First-principles data

LiMgVO₄ in Cmcm, No. 63, neutral interstitial magnesium, 28-atom cell, chemical potentials of the pure elements | GGA-PBE | ΔE_f: 0.7 eV
CdZn2O3 in P63mc, neutral Zn vacancy (site 2 of 2), 36-atom cell, from the pure elements | MACE-MPA-0 (machine-learned potential) | ΔE_f: 4.6 eV
InGaSe2 in P4/mmm, neutral Se vacancy (next to 2 Ga and 4 In), 32-atom cell, from the pure elements | r²SCAN (remark: doubtful: it includes the strain energy of another functional's geometry) | ΔE_f: 1.1 eV
Al₃AsSb₂ in P4̄m2, No. 115, neutral interstitial aluminum, 24-atom cell, chemical potentials of the pure elements | GGA-PBE (remark: doubtful) | ΔE_f: 2.0 eV
PbCd₂SeTe₂ in Cm, No. 8, neutral cadmium-site vacancy (site 4 of 4), 36-atom cell, chemical potentials of the pure elements | SevenNet-l3i5+D3(BJ) (machine-learned potential) | ΔE_f: 1.1 eV
FeSi-type RuSi, neutral fluorine in an interstitial position, 32-atom supercell, Si-rich conditions | LDA (remark: doubtful: it includes the strain energy of another functional's geometry) | ΔE_f: 1.3 eV
Ag₉In₂Sn in P2/m, No. 10, neutral interstitial tin, 24-atom cell, chemical potentials of the pure elements | GGA-PBEsol | ΔE_f: 2.6 eV
Y₄SeSTe₄ in Imm2, No. 44, neutral oxygen in an interstitial position, 30-atom cell, chemical potentials of the pure elements | r²SCAN | ΔE_f: -3.8 eV